Simulation summary

[HSE06 on r2SCAN geometries] aluminium nitride (space group P6_3mc), periodically ordered alloy containing 1 Ga_Al per 2 Al lattice sites, wurtzite phase, neutral P3m1 AlGaN2 cell with complete (0001) layers of Ga, sheared on the (10-10) plane in the [-12-10] direction, remaining stresses relaxed to zero (remark: not checked against measurements; earlier instabilities weren't tested): ideal shear strength (estimated at r2SCAN's peak strain) = 20.4 GPa
[rev-vdW-DF2] splitting of Zr(CH2)(CH3)* into Zr(CH3)* and CH2* on the silicon-terminated (021) face of ZrSi2 (c the shortest axis, b the longest) (remark: this method missed its lab check; the barrier may be too low, as DFT didn't follow the whole path): activation barrier from the adsorbed reactant = 1.14 eV
[DD-PBE0 on HSE06 geometries] disilicon dinitride oxide (space group Cmc2_1), C–vacancy complex (C_N–V_O), charge 0, spin 1/2, about C1 symmetry, nucleus: Si with 1 O at 1.63 Å, 2 N at 1.72 to 1.73 Å and 1 C at 1.81 Å, 1.81 Å from the atom with the most spin (remark: the isotropic part lacks core polarization): isotropic ²⁹Si hyperfine coupling a = 36.7 MHz, axial ²⁹Si hyperfine coupling b (A∥ = a + 2b) = -1.26 MHz
[ωB97M-V//ωB97X-D3(BJ)] gas-phase ion-pair formation e⁻ + EtC≡CEt → CH3CH2CCCH2⁺ + CH3⁻ + e⁻, parent molecule: 3-hexyne (remark: not checked against measurements): thermochemical threshold energy at 0 K = 10.89 eV
[r2SCAN with HSE06 band edges] ZrO2 (space group P42/nmc), interstitial Si, in the growth that favours it most, with chemical potentials relative to the elements of -0.1 eV for Si (remark: a lower state may be missing; not checked against measurements): formation energy with Fermi level at valence band top (charge +3) = -7.02 eV, formation energy with Fermi level at valence band top (charge +2) = -2.71 eV, formation energy with Fermi level at valence band top (charge +1) = 1.89 eV
[PBEsol on r2SCAN+rVV10 geometries] substrate-free HfO2 film 6 cation layers thick, cut parallel to the (-111) plane of the monoclinic P21/c crystal, unpassivated, 44 Å² cell containing 1 Mg_Hf and 1 oxygen vacancy, dopants in the first cation layer at the surface (remark: the same calculation in r2SCAN+rVV10 missed its lab check): segregation energy from the film's middle (negative if favorable) = -1.708 eV per Mg
[r2SCAN meta-GGA] amorphous In-Ga-Zn-O (In:Ga:Zn = 1:2:1), O atom (bonded to 2 In, 1 Ga and 1 Zn; 3.75 Å from the defect) at interstitial H (charge -1; as a hydroxyl; nearest metals Zn at 2.5 Å, Zn at 2.5 Å, Zn at 2.5 Å, Ga at 3.2 Å and Ga at 3.2 Å) (remark: such values missed their lab check; a learned potential made the glass; metals trap two of the electrons, and in HSE06 such forms are almost never as stable as charge +1; includes a lasting rearrangement of the glass): quadrupole coupling C_Q of ¹⁷O = 2.24 MHz, field-gradient asymmetry η = 0.53
[ωB97M-V/SMD//B3LYP-D4] the aqueous cleavage of the Si-O bond of SiF3-OSiH3 (a cluster model of SiO2) by HCl, 3 further explicit waters, etchant at 1 mol/L, its parts already together, associative path (remark: this method missed its lab check): gas-phase electronic part of the Gibbs energy barrier at 25 °C = 89.1 kJ/mol, continuum solvation part of the Gibbs energy barrier at 25 °C = -73.7 kJ/mol, zero-point part of the Gibbs energy barrier at 25 °C = 6.3 kJ/mol, thermal enthalpy part of the Gibbs energy barrier at 25 °C = 0.3 kJ/mol, entropic (-TΔS) part of the Gibbs energy barrier at 25 °C = 53.0 kJ/mol
[HSE06 (relaxed in HSE06)] fluorine incorporated in place of oxygen in an amorphous oxide of In, Ga and Zn in the atomic ratio 3:1:2, 4-fold O site, pre-defect In–O distances 2.08/2.16/2.20/2.28 Å (remark: a learned potential made the glass; not checked against measurements; one site in one model): transition level below conduction band (+1/-1) = -0.58 eV
[r2SCAN meta-GGA] HfZrO4 (space group Pc), F on O's site next to interstitial H, polar orthorhombic phase, Hf and Zr in alternate (001) planes, charge -2, at a 3-fold site of O, C1 symmetry, local vibrational mode: the 2nd highest of 3: harmonic wavenumber = 1290 cm-1, harmonic wavenumber (96-site cell, one k-point) = 1307 cm-1, harmonic wavenumber (D in place of the defect's H) = 932 cm-1
[r2SCAN meta-GGA] Sn-doped InAs (F-43m, 5.6×10²⁰ cm⁻³, 3.12% of In sites substituted), periodically repeated neutral impurity, at the pure host's r2SCAN+rVV10 lattice constants, SOC not included (remark: not checked against measurements; the sampled k-points may miss some valleys): Fermi level above the conduction band edge (undoped host with as many electrons in jellium) = 1.312 eV
[r2SCAN+rVV10//PBE0-D3(BJ)] the gas-phase reaction Si3H8 → SiH3SiHSiH3 + H (remark: not checked against measurements): reaction enthalpy at 298 K = 343.3 kJ/mol
[ωB97M-V//ωB97X-D3(BJ)] the gas-phase dissociative ionization e⁻ + AgCl(C2H4) → AgCl + C2H4⁺ + 2 e⁻ (remark: not checked against measurements): thermochemical threshold energy at 0 K = 11.29 eV
[r2SCAN+rVV10] tetragonal (P42/nmc) Hf0.5Zr0.5O2 with Gd on 6.25% of the cation sites and compensating vacancies on 1.56% of the O sites, clamped to the polar phase's (001) plane at -2% biaxial strain, in its own lowest orientation, one quasi-random Hf15Zr15Gd2O63 cell: mean Born effective charge of Gd = 4.05 e, mean Born effective charge of Hf = 5.24 e, mean Born effective charge of Zr = 5.40 e, mean Born effective charge of O = -2.66 e
[PBE0-D3(BJ) on r2SCAN+rVV10 geometries] non-crystalline Si4O5N2, one CO molecule, min.-energy site, 1 cell, d(center–nearest atom) = 2.68 Å in pristine glass, min. contact d(C···O) = 2.64 Å (remark: not checked against measurements; a learned potential made the glass; for the intact gas, which may also react with the glass): solution energy (from the free gas, negative if bound) = -0.16 eV
[RPBE//r2SCAN+rVV10] TiN(111), with a full layer of NH in the places of the next N, etch step *NH + HCl(g) → Cl (held as an anion, near the surface but with no covalent bond to it) + *NH-H (HCl splitting its H-Cl bond), 0.93 nm² surface cell (remark: not checked against measurements): adsorption energy before reaction (negative if bound) = 0.02 eV, reaction energy (from the separated reactants to the product) = -0.29 eV
[r2SCAN with spin–orbit coupling] 1T-CNb2S2, crystal structure from r2SCAN (remark: without dispersion, so weakly bound layers or chains may lie too far apart): ballistic conductance per area (across the (0001) plane) = 0.0811 ×10¹⁵ S/m², ballistic conductance per area (across the (10-10) plane) = 0.468 ×10¹⁵ S/m², ballistic conductance per area (across the (11-20) plane) = 0.477 ×10¹⁵ S/m², ballistic conductance per area (across the (10-11) plane) = 0.448 ×10¹⁵ S/m²
[r2SCAN with HSE06 band edges] B20 ruthenium monosilicide, S incorporated on the Si sublattice (S_Si), under the most favourable growth conditions for the dopant, Δμ_S = -1.05 eV and Δμ_Si = -1.32 eV relative to the elemental phases (remark: an unsure finite-size correction; not checked against measurements): formation energy with Fermi level at valence band top (charge +2) = 0.96 eV, formation energy with Fermi level in mid gap = 1.70 eV
[r2SCAN+rVV10] O3 on Ta-ended bare θ-TaN(0001), coverage 1.12 per nm², reacted: split into 3 × O (on Ta), 2 O-O bonds opened (remark: the surface is metastable, as it has a lower form): shortest bond from adsorbate O to surface Ta = 1.99 Å
[PBEsol ΔSCF on r2SCAN+rVV10 geometries] clean amorphous InGaZnO4, surface O atom (bonded to Ga, and to C of the adsorbate; 0.4 Å above the adsorbate-free surface's top heavy atom) beside intact adsorbed CO2, adsorbate coverage of 0.86 per nm² (remark: its lab check passed, but had no case like this; one small patch, and a learned potential made the glass; a bond of the surface opens): core-level O 1s binding energy (from the vacuum level of the adsorbate-free surface, calibrated to one measured line) = 537.96 eV, core-level O 1s binding-energy shift (relative to the substrate's own line) = 1.87 eV
[RPBE//rev-vdW-DF2] the reaction Ni(acac)2* + H* → Ni(acac)* + Hacac* on Al/Ni-terminated NiAl(110), Hacac: acetylacetone (enol), acac: acetylacetonate (remark: this method puts whole depositions too far uphill): reaction energy (each species adsorbed separately) = 0.54 eV
[GGA-PBEsol] rock salt AlN with Zn on 8.33% of the cation sites and O on 8.33% of the anion sites, stress-free, one quasi-random Al44Zn4N44O4 cell (remark: the same calculation in r2SCAN+rVV10 missed its lab check): energy relative to the wurtzite phase = 243.2 meV per formula unit
[r2SCAN+rVV10] silicon oxycarbide (amorphous, 9 at% C, 0 at% H, model formula Si42C10O64), reaction Si-O + NH3 → Si-NH2 + H-O of one molecule with one Si-O bond, TS structure for a 1.61 Å scissile bond chosen as representative, where the attacked silicon has 4 O ligands and the leaving oxygen binds 2 Si at 129° to the bond (remark: the glass is a bond-switching model; the attacked bond doesn't fully break): Bader charge of the attacked Si = 3.24 e, Bader charge of the leaving O = -1.50 e, Bader charge of the molecule's N = -1.56 e, Bader charge of the transferred H = 0.62 e
[harmonic transition-state theory on r2SCAN+rVV10//rev-vdW-DF2] NH2NH* dissociation to NHNH* + H* at the (110) surface of molybdenum (remark: the same calculation in rev-vdW-DF2 missed its lab check on barriers): log10 of the forward rate constant in s⁻¹ (200 °C) = 4.7, log10 of the forward rate constant in s⁻¹ (300 °C) = 6.3, log10 of the forward rate constant in s⁻¹ (400 °C) = 7.4, log10 of the backward rate constant in s⁻¹ (300 °C, per site at unit coverages) = -3.1
[transition-state theory on rev-vdW-DF2//r2SCAN+rVV10 (no better than guessing on published processes)] clean TiN(100) vs. a-SiO2 with 4.1 OH/nm², initial uptake of (benzene)(1,3-cyclohexadiene)ruthenium after the inhibitor acetic acid (100 Pa; a layer with a one-molecule gap in each cell wherever it stays), partial pressure of the precursor: 10 Pa (remark: this method missed its lab check on sticking probabilities; first steps on ideal surfaces, not a film's selectivity; one patch of a glass that a learned potential made; the limits are for a further step that takes 1 s or no time; the slab has a lower form; this approach missed its lab check on selectivity; uptake on SiO2 is rough; uptake on TiN(100) is rough): lower limit of log10 of the uptake rate on TiN(100) over that on SiO2 (150 °C) = 7.1, upper limit of log10 of the uptake rate on TiN(100) over that on SiO2 (150 °C) = 20.7
[optB88-vdW//r2SCAN+rVV10] amorphous Si3N4, surface groups: 4.3 NH2/nm² + 4.3 NH/nm², reaction N-H* + Ru(EtCp)2 → N-Ru(EtCp)* + EtCpH (Ru(EtCp)2 = bis(ethylcyclopentadienyl)ruthenium) at a full inhibitor layer of CF3COOH (bound by CF3COOH + NH2* → C2O2F3* + NH3; 3.4 per nm²), 1.16 nm² supercell (remark: not checked against measurements; its edge-sharing tetrahedra may be unusually reactive; one patch of a glass that a learned potential made; the slab has a lower form): transition-state energy (relative to the separated reactants) = 2.97 eV, activation barrier (from the adsorbed state) = 3.93 eV, shift of the transition-state energy by the inhibitor (inhibited less uninhibited surface, each at its best site) = 1.68 eV, reaction energy (from the separated reactants to the adsorbed products) = 1.75 eV, reaction energy (from the separated reactants to the separated products) = 2.21 eV
[HSE06 (partly with r2SCAN force constants) + T-matrix and Boltzmann transport] C (space group Fd-3m), interstitial Cl, charge -1, no free-carrier scattering, 1e20 defects/cm³ (remark: the same calculation in r2SCAN missed its lab check on dopants that give free carriers; from a small supercell, whose images affect the defect strongly): lattice thermal conductivity at 200 K = 1350 W/(m K), lattice thermal conductivity at 400 K = 519 W/(m K), lattice thermal conductivity at 600 K = 422 W/(m K)
[r2SCAN meta-GGA] palladium (space group Fm-3m), Cl at an interstitial site (Cl_i), most stable position, Cl coordination: 6 Pd (remark: run without spin, though r2SCAN would give the crystal moments): Bader charge of Cl = -0.27 e, Bader volume of Cl = 11.4 Å³
[LAK on r2SCAN geometries] amorphous In-Ga-Zn-O (In:Ga:Zn = 3:2:1), O atom (bonded to 2 In, 1 Ga and 1 Zn at 1.97 to 2.20 Å), quenched sample no. 2, free of defects (remark: such values missed their lab check; a learned potential made the glass; the sign means little, as η is near 1): quadrupole coupling C_Q of ¹⁷O = 1.63 MHz
[RPBE ΔSCF on r2SCAN+rVV10 geometries] adsorbate-free W (110) facet, N atom (in C8H22MoN4; bonded to 2 C and Mo, and to W of the surface; N-C 1.45 to 1.47 Å, N-Mo 2.20 Å, N-surface W 2.12 Å) of reacted Mo(NMe2)4 (split into C8H22MoN4 (on W) and 2 × H (on W)), adsorbate coverage of 0.88 per nm² (remark: not checked against measurements; other products may be lower): core-level N 1s binding-energy shift (relative to N bonded to 2 C and Mo in gaseous Mo(NMe2)4, after adding the adsorbate-free surface's work function) = 0.34 eV
[r2SCAN-D4/SMD//B3LYP-D4] SiH2(OH)-SiH2OH + CH3CO3H reaction (aqueous Si-Si oxidation, cluster model of Si), 3 extra explicit H2O, [etchant] = 1 M, one-step oxidation, not the lowest path found (remark: this method missed its lab check): Gibbs energy barrier at 25 °C (largest rise from the reactants or any minimum reached first) = 47.2 kJ/mol
[RPBE ΔSCF on r2SCAN+rVV10 geometries] bare RuAl(110), Si atom (bonded to 4 I, and to Al of the surface) of intact adsorbed SiI4, coverage 1.00 per nm² (remark: not checked against measurements; at best metastable, as a reacted form is lower): core-level Si 2p3/2 binding-energy shift (relative to Si bonded to 4 I in gaseous SiI4, after adding the adsorbate-free surface's work function) = -3.53 eV